At the MGGAC level, hexagonal InAl2P2As (P6_3mc) shows an orientationally averaged effective hole mass (harmonic average) of 0.381 m_e.

According to HSE, Cs2GeBr3Cl2I (Cm) has an orientationally averaged effective hole mass (harmonic average) of 1.075 m_e and a ΔH_mix relative to Cs2GeCl5I (I4mm) and Cs2GeBr5I (I4mm) of 1.503 meV per atom.

According to r²SCAN, monoclinic SrCuInSe3 (P2_1/m) (remark: doubtful) has an orientationally averaged effective hole mass (harmonic average) of 0.834 m_e.

According to r²SCAN+D3(BJ), a nanosheet of monoclinic Hf3SnS8 (P2/m) (2 layers) has an orientationally averaged effective hole mass (harmonic average) of 0.417 m_e.

According to r²SCAN+D3(BJ)-ATM, a nanosheet of trigonal AlPSiS (P3m1) (3 layers) (remark: doubtful: the gap is so narrow that the bands may be inverted) has an orientationally averaged effective hole mass (harmonic average) of 3.801 m_e.

At the r²SCAN+D3(BJ)-ATM level, triclinic Al2Ga4P5As (P1) shows an orientationally averaged effective hole mass (harmonic average) of 0.261 m_e and a ΔH_mix relative to Ga6P5As (C2) and Al6P5As (C2) of 4.653 meV per atom.

At the WC level, orthorhombic SrCa3Sn2O8 (Amm2) (remark: doubtful) shows an orientationally averaged effective hole mass (harmonic average) of 1.273 m_e.

According to rev-vdW-DF2, monoclinic ScGeSbTe4 (Cm) has an orientationally averaged effective hole mass (harmonic average) of 0.189 m_e.

According to GGA-PBEsol, monoclinic Sn5SiN8 (Pm) (remark: doubtful) has an orientationally averaged effective hole mass (harmonic average) of 1.632 m_e.

At the r²SCAN+D3(BJ) level, SrCa5Se6 (C2/m) shows an orientationally averaged effective hole mass (harmonic average) of 0.429 m_e.

According to OFR2, CaInO2Cl (C2/m) (remark: doubtful) has an orientationally averaged effective hole mass (harmonic average) of 4.913 m_e.

According to HSE, CaGa2P2O7 (R32) has an orientationally averaged effective hole mass (harmonic average) of 1.806 m_e.

According to r²SCAN+D3(BJ), a nanosheet of rhombohedral La2GeI2 (R-3m) (2 layers) (remark: doubtful) has an orientationally averaged effective hole mass (harmonic average) of 0.432 m_e.

At the r²SCAN+D3(BJ) level, a nanosheet of rhombohedral Nb2Mo2O11 (R-3m) (2 layers) (remark: doubtful) shows an orientationally averaged effective hole mass (harmonic average) of 1.529 m_e.

At the HSE level, CdSnAt4 (P21/m) shows an orientationally averaged effective hole mass (harmonic average) of 0.671 m_e.

According to HISS+SOC, monoclinic La3NOS2 (C2/m) (remark: doubtful) has an orientationally averaged effective hole mass (harmonic average) of 1.684 m_e.

According to r²SCAN+D3(BJ), orthorhombic ScInSe3 (Cmc2_1) has an orientationally averaged effective hole mass (harmonic average) of 0.527 m_e.

At the HISS level, monoclinic KAuBr3 (C2/m) (remark: doubtful) shows an orientationally averaged effective hole mass (harmonic average) of 0.572 m_e.

At the r²SCAN level, orthorhombic WSi3O8 (Immm) (remark: doubtful: the gap is so narrow that the bands may be inverted) shows an orientationally averaged effective hole mass (harmonic average) of 1.395 m_e.

According to r²SCAN, triclinic Ba8SnGe3P8 (P1) (remark: doubtful) has an orientationally averaged effective hole mass (harmonic average) of 1.112 m_e.

According to rVV10, monoclinic RhTeBr (P2_1/m) (remark: doubtful: the gap is so narrow that the bands may be inverted) has an orientationally averaged effective hole mass (harmonic average) of 0.705 m_e.

According to SCAN+rVV10, monoclinic InGaSe2 (C2/m) has an orientationally averaged effective hole mass (harmonic average) of 0.283 m_e.

According to BEEF-vdW, CuAgMnSiS4 (I-4) (remark: doubtful) has an orientationally averaged effective hole mass (harmonic average) of 0.564 m_e.

At the r²SCAN+D3(BJ) level, a sheet of N2S3Cl2 (P21) (2 layers) shows an orientationally averaged effective hole mass (harmonic average) of 1.943 m_e.